| crystal | space group | case | theory | result |
|---|---|---|---|---|
| Sr2PdAuSb2 | No. 187 | - | r2SCAN+rVV10 | unscreened plasma energy of free electrons 3.58 eV; least unscreened plasma energy over polarisations 0.32 eV; lowest plasmon 12.14 eV; interband onset 0.47 eV; sunlight absorbed by an opaque piece 56 %; daylight through a 10 nm film 34 % |
| Li2MgPd2ZnGa2 | No. 115 | - | r²SCAN | energy of formation -0.5 eV per atom |
| CdZnGa4S8 | P-4 | - | r²SCAN | hole mass (in the ab plane) 1.3 m_e; hole mass (along c) 1.2 m_e |
| Zr3Tc2Al | No. 123 | - | r²SCAN | unscreened plasma energy of free electrons 4.25 eV; least unscreened plasma energy over polarisations 3.13 eV; lowest plasmon 14.61 eV; sunlight absorbed by an opaque piece 45 %; daylight through a 10 nm film 14 %; width of hyperbolic range 0.00 eV |
| BaDyFe2O5 | No. 51 | - | r2SCAN+U shifted to the HSE06 gap | refractive index at long wavelengths 2.17; electronic permittivity 4.70; refractive index at 589 nm 2.28; birefringence at long wavelengths 0.060; birefringence at 589 nm 0.106; onset of direct absorption at 1 per μm 2.35 eV |
| EuGa2O(BO3)2 | No. 5 | - | r²SCAN | electrons per atom (filled shells, Ga 4p) 0.8; band centre from the Fermi level (filled shells, Ga 4p) -8.10 eV; electrons per atom (filled shells, B 2p) 1.0; band centre from the Fermi level (filled shells, B 2p) -8.95 eV; electrons per atom (filled shells, O 2p) 4.8; band centre from the Fermi level (filled shells, O 2p) -7.10 eV |
| alpha-Se2Br2 | - | - | r2SCAN+rVV10 | energy of formation -0.1 eV per atom |
| NbOCl2 | No. 12 | - | r2SCAN+rVV10 | hole mass (at 5° from the normal to the bc plane) 16 m_e; hole mass (at 5° from c) 24 m_e; hole mass (along b) 25 m_e |
| LaPdGe2Si | I4mm | - | r²SCAN | shear modulus 46.1 GPa; Young's modulus 120 GPa; Poisson ratio 0.30; density 7.10 g/cm³; hydrostatic bulk modulus 102 GPa; universal anisotropy index 0.14 |
| Rb2BaMgF6 | P21/c | - | r²SCAN | electron mass (at 13° from a) 0.51 m_e; electron mass (across that direction) 0.49 m_e |
| ordered Sn0.5Ge0.5Se | No. 31 | - | r2SCAN+SOC | valence spin splitting 0.00 meV; conduction spin splitting 63 meV |
| ordered In0.4Ga0.6 | No. 166 | - | r²SCAN | shear modulus 3.6 GPa; Young's modulus 10.7 GPa; Poisson ratio 0.46; density 6.77 g/cm³; hydrostatic bulk modulus 48.8 GPa; universal anisotropy index 2.7 |
| Ca3Ce2ThAs6 | No. 12 | - | r2SCAN+rVV10 | electrons per atom (filled shells, Ce 5d) 2.3; electrons per atom (filled shells, Ce 4f) 1.0; band centre from the valence band top (filled shells, Ce 4f) -0.53 eV; electrons per atom (filled shells, Th 6d) 2.5; electrons per atom (filled shells, Th 5f) 0.5; band centre from the valence band top (filled shells, Th 5f) -0.83 eV |
| BaAg5Se4 | No. 71 | - | r2SCAN+rVV10 | interband ε2 (0.5 eV) 15; interband ε2 (0.75 eV) 5.7; interband ε2 (1 eV) 3.6; interband ε2 (1.25 eV) 3.0; interband ε2 (1.5 eV) 2.7; interband ε2 (2 eV) 2.3 |
| Sc3Ni11Si4 | No. 194 | - | r²SCAN | bulk modulus 177 GPa |
| Ce3MnGaS7 | P63 | - | r²SCAN | field gradient Vzz (Mn) -0.51 ×10²¹ V/m²; field gradient's asymmetry (Mn) 0.00; quadrupole coupling size (Mn) 4.06 MHz; highest NQR line (Mn) 1.22 MHz; field gradient Vzz (Ga) -0.78 ×10²¹ V/m²; field gradient's asymmetry (Ga) 0.00 |
| C13H14ClN5 | No. 2 | - | r2SCAN+rVV10 | mean Bader basin volume (C) 9.0 Å³; mean Bader basin volume (H) 5.8 Å³; mean Bader basin volume (N) 12.9 Å³; mean Bader basin volume (Cl) 32.2 Å³ |
| Sr2MgPaS5 | No. 36 | - | r2SCAN shifted to the HSE06 gap | refractive index at 589 nm (along a) 2.33; refractive index at 589 nm (along b) 2.31; refractive index at 589 nm (along c) 2.23 |
| BiCrWO6 | P42nm | - | r2SCAN+U | nearest neighbours (W–O) 1.89 Å; nearest neighbours (Cr–O) 1.99 Å; nearest neighbours (Bi–O) 2.25 Å |
| La2NiSn6 | No. 38 | - | r²SCAN | states at the Fermi level 0.29 per eV per atom |
| Y2MnGa6 | No. 225 | - | r²SCAN | states at the Fermi level per eV per atom of its element (Y 4d) 0.36; states at the Fermi level per eV per atom of its element (Mn 3d) 0.39; states at the Fermi level per eV per atom of its element (Ga 4s) 0.023; states at the Fermi level per eV per atom of its element (Ga 4p) 0.15 |
| LiV4Ru5 | No. 123 | - | r²SCAN | mean Bader basin volume (Li) 2.8 Å³; mean Bader basin volume (V) 9.2 Å³; mean Bader basin volume (Ru) 18.4 Å³ |
| CdZnTeSe | No. 9 | - | r2SCAN+rVV10 | electrons per atom (filled shells, Te 5p) 5.1; band centre from the valence band top (filled shells, Te 5p) -2.04 eV; electrons per atom (filled shells, Se 4p) 5.2; band centre from the valence band top (filled shells, Se 4p) -2.61 eV |
| FrTl2NbS4 | I-42m | - | r2SCAN+rVV10 | field gradient Vzz (Fr) -21.6 ×10²¹ V/m²; field gradient's asymmetry (Fr) 0.00; field gradient Vzz (Tl) -15.8 ×10²¹ V/m²; field gradient's asymmetry (Tl) 0.06; field gradient Vzz (Nb) 3.59 ×10²¹ V/m²; field gradient's asymmetry (Nb) 0.00 |
| LiSc(CN2)2 | Pbcn | - | r2SCAN shifted to the HSE06 gap | refractive index at long wavelengths 2.04; electronic permittivity 4.16; refractive index at 589 nm 2.11; birefringence at long wavelengths 0.752; birefringence at 589 nm 0.828; Abbe number 21 |
| Sr6ZnAl | No. 139 | - | r²SCAN | volume 43 Å³ per atom |
| Rb2NiHCl6 | C2/m | - | r2SCAN+U+rVV10 | mean electron mass 9.70 electron masses |
| CaPdIn3 | No. 62 | - | r²SCAN | states at the Fermi level 0.33 per eV per atom |
| BaP10 | Cmc21 | - | r2SCAN shifted to the HSE06 gap | refractive index at 589 nm (along a) 3.51; refractive index at 589 nm (along b) 3.27; refractive index at 589 nm (along c) 3.96 |
| K2Ga2O(PO4)2 | P-1 | - | HSE | computed least direct gap 6.13 eV; computed band gap with spin-orbit coupling 5.90 eV |
| KIr(HF2)F4 | P1 | 193Ir Mössbauer spectrum | r²SCAN | isomer shift against Ir metal (Ir) -1.79 mm/s |
| C16H13BrN4O4S | No. 2 | - | r2SCAN+rVV10 | mean Bader charge (C) 0.13 e; mean Bader charge (H) 0.10 e; mean Bader charge (O) -0.94 e; mean Bader charge (N) -0.67 e; mean Bader charge (S) 3.15 e; mean Bader charge (Br) -0.09 e |